Simulation summary

Within PBE, Cu2BiSbS4 in P21/m, #11 is found to have a formation energy of -0.26 eV per atom.
Within MACE-MPA-0+D3(BJ) (machine-learned potential), GaAl3N4 in Cm (-1.5% biaxial strain in the (001) plane) is found to have a volume of 10.5 Å³ per atom.